DFT results

compound  system  theory  remark  result
adsorbate-free α-Al2O3(1-102)  ordered monolayer of the thiol C6H6S (R-SH → RS* + H*, R = phenyl, H* on a surface anion)  optB88-vdW on rev-vdW-DF2 geometries  this kind of calculation missed its lab check  grafting density that minimizes the energy per molecule (candidates 2.74 and 4.11) 2.74 molecules/nm²
Ag(111) (clean surface)  ordered monolayer of the alkyne C8H6 (R-C≡CH → RCC* + ½ H2, R = phenyl)  optB88-vdW on rev-vdW-DF2 geometries  this kind of calculation missed its lab check  surface coverage that minimizes the energy per molecule (out of 3.47, 3.97 and 4.63) 4.63 molecules/nm²